According to ωB97M-V//r2SCAN+rVV10, gaseous GaF2(C2H5) (remark: only r2SCAN+rVV10 has a lab check's verdict) has a dimerisation energy (per dimer, negative if bound) of -1.82 eV.
According to r2SCAN+rVV10, gaseous AlFI2 has a dimerisation energy (per dimer, negative if bound) of -1.94 eV.
According to r2SCAN+rVV10, gaseous In(OCH3)3 has a dimerisation energy (per dimer, negative if bound) of -2.41 eV.